According to r2SCAN meta-GGA, wurtzite GaN with Ca on 8.33% of the cation sites and Ti on 8.33% of the cation sites ((0001) film at -2% biaxial strain, one quasi-random Ga40Ca4Ti4N48 cell, lowest unconstrained path found for polarization reversal in 48 formula units) (remark: not checked against measurements) has a switching barrier of 97.0 meV per formula unit.
According to PBEsol on r2SCAN geometries, vacancy-mediated migration of In in TaN (P-62m, hexagonal) (replacing tantalum, with a tantalum-site vacancy as its partner) (remark: not checked against measurements; may not be converged with the cell's size) has a solute-vacancy binding energy (positive if they attract) of -0.30 eV.
According to r2SCAN with HSE06 band edges, Rh at the Y position in rhombohedral YOF (R-3m, rhombohedral) (at the chemical-potential limit giving the lowest formation energy, Δμ(Rh) = 0 eV, Δμ(Y) = -7.6 eV (elemental references)) (remark: not checked against measurements) has a formation energy with Fermi level at valence band top (charge +3) of -1.68 eV, a formation energy with Fermi level at valence band top (charge +2) of -1.31 eV, a formation energy with Fermi level at valence band top (charge +1) of 0.43 eV, a formation energy with Fermi level at valence band top (charge 0) of 2.69 eV, a formation energy with Fermi level at valence band top (charge -1) of 5.60 eV and a formation energy with Fermi level at valence band top (charge -2) of 9.36 eV.
At the PBEsol ΔSCF on r2SCAN+rVV10 geometries level, a surface Ni atom (bonded to 4 Si, and to C of the adsorbate; 0.1 Å above the adsorbate-free surface's top heavy atom) beside intact adsorbed CpH on clean NiSi(010) (Pnma setting, b the shortest axis) (adsorbed at an areal density of 0.89/nm²) (remark: its lab check passed, but had no case like this; the thin slab distorts; the surface is metastable, as it has a lower form; its calibration, in a metal, may not carry over) shows a core-level Ni 2p3/2 binding energy (from the Fermi level, calibrated to one measured line) of 852.88 eV.
At the GGA-PBEsol level, polar orthorhombic (Pca21) Hf0.5Zr0.5O2 with La on 3.12% of the cation sites and H on 1.56% of the anion sites (stress-free, one quasi-random Zr16Hf15LaO63H cell, single domain, axis 1 the long one and 3 along the polarization as counted from fluorite) (remark: not checked against measurements) shows a piezoelectric constant d33 of -2.4 pm/V, a piezoelectric constant d31 of -2.6 pm/V, a piezoelectric constant d32 of -2.3 pm/V, a piezoelectric constant d15 of -2.9 pm/V, a piezoelectric constant d24 of 8.1 pm/V and a piezoelectric constant d33,f of a clamped film (along c) of -4.02 pm/V.
According to LAK on r2SCAN geometries, an H atom (neighbours Ga at 1.62 Å (which has 3 O), Zn at 1.79 Å (3 O); nearest O at 2.58 and 2.61 Å) at an O vacancy with one H 2.2 Å away (charge 0; as H on metal; the missing O was bonded to 2 Ga and 1 Zn; the metals nearest to the vacant site are Ga at 1.8 Å, Ga at 2.0 Å, Zn at 2.4 Å, Ga at 3.1 Å and Ga at 3.1 Å) in non-crystalline Ga-Zn oxide of metal composition Ga:Zn = 5:1 (remark: a learned potential made the glass; this form is never the stable one in HSE06) has a net s spin on the atom (in its PAW sphere) of 0.002 electrons.
At the HSE06 hybrid DFT level, Y on Hf's site in HfSiO4 (I41/amd) (net spin 1 μB at charge 0 and 0 μB at charge -1) (remark: depends on the cell's size) shows a mass-weighted displacement ΔQ between the charge states (0/-1) of 3.52 amu^½ Å and a largest displacement of an atom between the charge states (0/-1) of 0.41 Å.
At the HSE06-D3(BJ)//r2SCAN+rVV10 level, the reaction OH* + HCOOH → O2CH* + H2O (surface group's replacement) on hydroxylated monoclinic HfO2(-111), with 2.3 terminal OH and 2.3 bridging OH per nm² (slab area 1.31 nm² per cell) (remark: not checked against measurements; no saddle was found) shows an overall barrier (largest rise from any state to a later one, desorption included) of 1.01 eV.